DFT results

compound, case, functional, remark, ¹⁷⁷Hf isotropic hyperfine parameter a_iso [MHz], ¹⁷⁷Hf anisotropic hyperfine parameter b (A∥ = a + 2b) [MHz]
ferroelectric orthorhombic HfO2, "lutetium-for-hafnium substitution (Lu_Hf), charge 0, spin 1/2, about C1 symmetry, nucleus: Hf with 7 O at 2.03 to 2.24 Å, 2.24 Å from the atom with the most spin", r2SCAN on HSE06 geometries, "a lower, rearranged state exists; the defect's images may have set the spin's place; the electron may be partly the host's own; the isotropic part lacks core polarization", -8.22, 0.40